First-principles data

Task: estimate the a mean-field microkinetic model on RPBE//rev-vdW-DF2 (worse than guessing on published processes) result for AB-type thermal ALD of Ni2Si (A = Ni(CO)4, B = SiH3Cl) on the Ni-terminated δ-Ni2Si(100) surface in the b < a < c cell setting (doses: 10 Pa for 2 s then 100 Pa for 10 s, with 5 s purges) (remark: this model missed its lab check; growth from the precursor alone may be false; the model has no sink for the precursor's carbon, so any that stays limits growth; saturation is unsure, as dense layers rebuild the surface; unlimited, CVD-like growth from an endless supply of gas, off the film's composition, with solid C favoured).
Answer: net Ni loading per cycle at T = 400 °C 140000 atoms/nm² and net Si loading per cycle at T = 400 °C 290000 atoms/nm²

Task: estimate the a mean-field microkinetic model on RPBE//rev-vdW-DF2 (worse than guessing on published processes) result for thermal ALD of NiSi on Ni/Si-terminated NiSi(111) from NiCp(NO), then SiH4, then H2 (doses: 10 Pa for 2 s then 100 Pa for 10 s then 100 Pa for 10 s, with 5 s purges) (remark: this model missed its lab check; the model has no sink for the precursor's carbon, so any that stays limits growth; saturation is unsure, as dense layers rebuild the surface; no growth of NiSi, with solid SiO2 favoured; that may be false, as this functional puts deposition too far uphill; not yet steady).
Answer: net Ni loading per cycle at T = 100 °C 0.0081 atoms/nm² and net Si loading per cycle at T = 100 °C 0.00 atoms/nm²

Task: estimate the a mean-field microkinetic model on rev-vdW-DF2 (worse than guessing on published processes) result for thermal ALD of NiSi2 on Si-terminated NiSi2(111) from Ni(Me-amd)2, then SiH4, then H2 (doses: 10 Pa for 2 s then 100 Pa for 10 s then 100 Pa for 10 s, with 5 s purges, Me-amd: N,N'-dimethylacetamidinate) (remark: this model missed its lab check; growth from the precursor alone may be false; the precursor already loosens a ligand as it lands; the model has no sink for the precursor's carbon, so any that stays limits growth; saturation is unsure, as dense layers rebuild the surface; self-limited growth, off the film's composition, with solid C favoured).
Answer: net Ni loading per cycle at T = 300 °C 3.6 atoms/nm² and net Si loading per cycle at T = 300 °C 1.8 atoms/nm²